First-principles data

crystal  symmetry  case  method  remark  result
GeSi3  P3m1, trigonal  magnesium at the silicon position (site 5 of 9), 1/27 substitution  hybrid DFT (HSE06)  doubtful: the moment doesn't fit the electron count, so bands are partly filled on this k-mesh  calculated maximum gap around the Fermi energy 0.277 eV; calculated energy separation between the highest filled and lowest empty states 0.000 eV; net magnetic moment of the simulation cell (spin only) 0.500 μB; highest spin magnetic moment among all atomic sites 0.099 μB
Mg2ZnO3  P-3m1, trigonal  fluorine at the oxygen position (next to 3 Mg and 3 Zn), 1/12 substitution  DFT-PBE  -  calculated maximum gap around the Fermi energy 2.270 eV; calculated energy separation between the highest filled and lowest empty states 0.000 eV